1. Hg2CuTi-type Mn2CoGe: LDA density of states N(E) averaged over approximately E_F ± 0.2 eV 0.853 states/eV per atom, average Fermi velocity 1.254 10⁵ m/s, spin polarisation near the Fermi level 92.85 %, largest local spin magnetic moment μ_spin 2.459 μB
2. Sr4Ti4O11 (Amm2): TPSS (remark: doubtful: it includes the strain energy of another functional's geometry) formation energy -3.09 eV atom⁻¹
3. CoPtBr6 (C2/m), spins alternating (001) planes: r2SCAN magnetic moment per atom 0.00 Bohr magnetons per atom
4. BaAuAg (C2/m, no. 12): PBEsol formation energy -0.48 eV atom⁻¹
5. V2Cr2Al5 (Immm, no. 71): PBEsol density of states N(E) averaged over approximately E_F ± 0.2 eV 0.749 states/eV per atom, spin polarisation near the Fermi level -2.31 %, largest local spin magnetic moment μ_spin 1.135 μB
6. Co3Ni2Cu2 (R3m, no. 160), at p = 6 GPa: r2SCAN a 2.453 angstrom, cell length c 42.65 angstrom, density 9.441 g cm⁻³, average nearest-neighbor distance 2.437 angstrom, shortest bond length from Cu to its first coordination sphere 2.453 angstrom, largest Cu–ligand distance in the first coordination shell 2.528 angstrom
7. Pd3Ag2 (P4/mmm, no. 123): PBEsol cell volume per atom 15.3 Å³ per atom
8. Pt2Al3 (P63/mmc), at 9 GPa: r2SCAN cell volume per atom 16.0 Å³ per atom
9. V2Sn2S3Se5 (P3m1), spins alternating (10-10) planes: rev-vdW-DF2 density 5.245 g cm⁻³, average nearest-neighbor distance 2.554 angstrom
10. SnTeS4 (P-1), P-1 order with 58% unlike pairs: PET-OMat-S+D3(BJ) (machine-learned potential) configurational energy (C2/m ordering taken as zero) -3.057 meV atom⁻¹
11. Hf5PbSe8 (C2/m, no. 12): LDA computed band gap E_g 0.00 eV
12. V4AgAuS8 (Cm), at 4.5 GPa: rev-vdW-DF2 density of states N(E) averaged over approximately E_F ± 0.4 eV 0.576 states/eV per atom
13. KMoOsO6 (P312): LDA+U computed band gap E_g 0.00 eV
14. Sc2TaNbO8 (Pnc2, no. 30), at p = 12 GPa: r2SCAN computed direct band gap 3.659 eV
15. VNi5 (C2/m, no. 12), in the NbNi5 lattice: PBEsol density of states N(E) averaged over approximately E_F ± 0.2 eV 1.128 states/eV per atom
16. CaInNiO4 (P2_12_12_1, no. 19): PBE+U a 5.886 angstrom, lattice constant b 6.576 angstrom, cell length c 9.842 angstrom
17. Cd4HgSe2Te3 (R3m, no. 160): PET-OMAD-S (machine-learned potential) lowest ω_opt(Γ) (< 0 if imaginary) 17.48 1/cm
18. C4H4I2HgN2 (C2/c, no. 15): rVV10 G_H 3.78 GPa, Young's modulus (Voigt–Reuss–Hill average) 10.29 GPa, Hill-averaged Poisson ratio 0.361, polycrystalline P-wave velocity 2.066 km/s, transverse elastic wave velocity in the polycrystal 0.962 km/s
19. Ca2CoRh3 (R-3m, no. 166): PBEsol density 7.404 g cm⁻³, average nearest-neighbor distance 2.692 angstrom, a 5.337 angstrom, cell length c 12.21 angstrom, average distance from the Co site to its 6 nearest neighbors 2.553 angstrom
20. KV2S2O (P4/mmm, no. 123), +0.8% equibiaxial strain in (001): PET-OMat-S (machine-learned potential) E_strained − E_unstrained 1.643 meV atom⁻¹, mean in-plane stress (negative in compression) 1.704 GPa
21. Ca2Al2SiGeO8F2 (C2): r2SCAN cell volume per atom 11.1 Å³ per atom
22. CBrN (I4mm, no. 107): r2SCAN+D3(BJ) computed direct band gap 5.518 eV
23. Re2MoSe2Te4 (P3m1, no. 156): rVV10 density 8.164 g cm⁻³, average nearest-neighbor distance 2.688 angstrom, a 3.578 angstrom, cell length c 20.86 angstrom, average distance from the Re site to its 6 nearest neighbors 2.652 angstrom
24. ScYAl2O6 (P-3m1, no. 164): r2SCAN m_e* 0.43 m₀
25. LaPtAs (I4_1md, no. 109): HSE06 elastic modulus C33 218.4 GPa, elastic modulus C44 37.83 GPa, Hill-averaged Poisson ratio 0.326, polycrystalline P-wave velocity 4.188 km/s, transverse elastic wave velocity in the polycrystal 2.126 km/s, θ_D from elastic constants 251.1 K
26. NiAu2 (Cmmm, no. 65), ordered variant in Amm2: r2SCAN reflectivity R(λ = 589 nm) 62.72 %, n(589 nm) 2.558, imaginary part of the refractive index at 589 nm 3.846, n(193 nm) 1.432, imaginary part of the refractive index at 193 nm 1.603
27. Ni3CuIn2 (P3m1, no. 156), in the Au3CuIn2 lattice: BEEF-vdW (remark: doubtful: a control may not isolate what it is meant to, or may not be quite as described) magnetic moment per atom 0.04 Bohr magnetons per atom
28. Co2NiAg3 (P3m1, no. 156): EAM (force field) lowest ω_opt(Γ) (< 0 if imaginary) 46.30 1/cm
29. C4H6N10 (P2_1/c, no. 14): rVV10 computed direct band gap 1.386 eV
30. Al3S2 (R-3m, no. 166): r2SCAN K_0 73 GPa
31. Ga4BAs4Sb (R3m, no. 160): r2SCAN cell volume per atom 22.2 Å³ per atom
32. Pb2SnS2Te (P3m1, no. 156): PET-MAD-S 1.6 (machine-learned potential) cell volume per atom 28.7 Å³ per atom